First-principles data

Formula	Space group	Case	Method	Remark	Surface energy [J/m²]
Y4ZrRuRhN	C2	(11-1) facet	PBEsol	-	1.45
NaCuS	R3m	(11-26) surface	r2SCAN+rVV10	-	0.44
beryllium orthovanadate	C2	(11-1) facet	r²SCAN	-	0.38
CsGaOF2	Pbcm	(010) surface	r²SCAN	-	0.17
Nb5V4O12	Pmn21	(001) facet	r2SCAN+U	may be polar	1.96
VTcN4H4	Pmma	(100) facet	r2SCAN+rVV10	-	0.23
Lu5Ir3	P63/mcm	(0001) facet	r²SCAN	-	1.14
MnTi2O5	Cmcm	(023) facet	r2SCAN+U	-	0.79
YWO3N	P41	(100) surface	r²SCAN	-	1.38
BeAl2SiN4	I-4	(112) facet	r2SCAN+rVV10	-	3.22
NiPtP4	P21/c	(001) facet, nonmagnetic calculation	r²SCAN	-	1.36
LuGa(BO3)2	R-3	(2-1-16) facet	r²SCAN	-	1.09
Ba3Al6Si2O16	P1	(011) facet	r²SCAN	-	1.23
ordered Sb2Se2.5S0.5	P21	(120) facet	r2SCAN+rVV10	perhaps lowered by a distortion	0.43
NbW2	I4/mmm	(102) facet	r²SCAN	-	3.45
magnesium ditelluride	Pnnm	(201) facet	r2SCAN+rVV10	-	0.50
Sn3Ta4O13	R3m	(10-14) facet	r²SCAN	-	0.98
Y4Zr3O12	C2/m	(11-2) facet	r²SCAN	-	0.92
FeCrO3	R32	(0001) facet	r2SCAN+U	-	1.59
CaAs2O6	P-31m	(10-11) facet	r²SCAN	-	0.86
Cu2AgSi3P3S3	P31m	(21-30) facet	r²SCAN	may be polar	0.69
TiMnFeSi	F-43m	(100) facet	r²SCAN	-	1.89
Li5GeP3	Imm2	(100) facet	r²SCAN	-	0.48
Li2O	P42/mnm	(100) surface	r²SCAN	-	0.94